First-principles data

- CoSi2Zr2 in C2/m, no. 12, (010) slab, 7.7 Å slab: WC work function Φ 3.85 eV
- CNbSe2Ta in P3m1, no. 156, 2D sheet, 2 ML: r2SCAN+D3(BJ) (remark: doubtful: the differences between the cells may be largely numerical noise or rounding) work function Φ 5.14 eV
- S10Sn2Ti2Zr, Bi_S defect (next to 3 Ti) in a sheet, substituted fraction x = 1/30: N12 (remark: doubtful) work function Φ 5.29 eV
- Ga3Ti5 in I4/mcm, no. 140, (101) slab, 4.4 Å slab: PBEsol work function Φ 3.98 eV
- LaPd2Sb2Zr, (11-20) thin film, ~9 Å thick, indexed on the ordered crystal's axes, outermost La replaced by Lu: HSE12 work function Φ 4.15 eV
- MnPdS2 in R-3m, no. 166, (10-10) slab, 5.4 Å slab: r2SCAN (remark: doubtful) work function Φ 5.64 eV
- LaFe in R-3m, (11-20) surface, 5.9 Å film: r2SCAN (remark: doubtful) work function Φ 3.02 eV
- C4MoTi2Zr in R3m, no. 160, (11-20) slab, 7.8 Å slab: LDA work function Φ 3.67 eV
- Ga5SnTi4 in P4/m, no. 83, (110) slab, 4.5 Å slab: HSE06 work function Φ 3.65 eV
- Co5FeNi2 in I4/mmm, no. 139, (100) slab, 5.2 Å slab: PBEsol work function Φ 4.89 eV
- Nb3Se2 in I4/mmm, no. 139, 2D sheet, 2 ML: rVV10 work function Φ 4.13 eV
- Ag3Pt in Pm-3m, no. 221, (311) slab, 7.3 Å slab: r2SCAN work function Φ 4.58 eV
- B2Ta3, (101) thin film, approximately 9 Å thick, with Nb on the outermost Ta sites: HISS work function Φ 3.76 eV
- InPt2Y in P21/m, no. 11, (010) slab, 4.4 Å slab: HSE06 work function Φ 3.80 eV
- AuAg4In in Cmmm, (010) surface, 12.5 Å film: HSE12 work function Φ 4.03 eV
- USiSe in I4/mmm, (100) surface, 3.9 Å film: LDA work function Φ 4.86 eV
- GaO in P41212, (001) surface, 11.2 Å film: vdW-DF work function Φ 5.26 eV
- Rh6Ti5V in Immm, no. 71, (001) slab, 6.0 Å slab: HSE06 work function Φ 4.36 eV
- Ni3Fe in P63/mmc, (0001) surface, 4.0 Å film: SCAN+rVV10 work function Φ 5.02 eV
- Mg3Pd2RuSn3 in P-62m, no. 189, (10-10) slab, 19.7 Å slab: r2SCAN+SOC work function Φ 4.35 eV
- Al2CaCu2 in I4/mmm, no. 139, (100) slab, 8.3 Å slab: HISS work function Φ 3.80 eV
- Pd3Sc2Sn2 in R3m, no. 160, (11-20) slab, 9.1 Å slab: HSE06 work function Φ 3.95 eV
- Al2La3Sn2 in Immm, no. 71, (100) slab, 4.4 Å slab: PBEsol work function Φ 3.36 eV
- Sc4Bi2O in I4/mmm, (100) surface, 8.6 Å film: HSE06 work function Φ 3.44 eV
- AlCo2Ge2, (0001) thin film, ~9 Å thick, indexed on the ordered crystal's axes, outermost Ge replaced by Ga: SCAN+rVV10 work function Φ 4.98 eV
- Y5Te, (110) film, about 13 Å thick: LDA work function Φ 3.18 eV
- CoAl6Ge2 in P-62m, (10-10) surface, 17.2 Å film: r2SCAN work function Φ 3.99 eV
- Co2Ni4Pt3 in C2/m, no. 12, (001) slab, 11.1 Å slab: HSE06 work function Φ 4.54 eV
- LuLaO2 in R-3m, (11-20) surface, 6.7 Å film: SG4 work function Φ 2.70 eV
- CuGaZn3 in Cmcm, no. 63, (010) slab, 23.0 Å slab: LDA work function Φ 3.96 eV
- RhTaZr2 in P4/mmm, no. 123, (110) slab, 4.6 Å slab: vdW-DF3-opt2 work function Φ 3.98 eV
- Mn3Nb2Ti in P4/mmm, no. 123, (110) slab, 4.2 Å slab: mBEEF (remark: doubtful) work function Φ 4.27 eV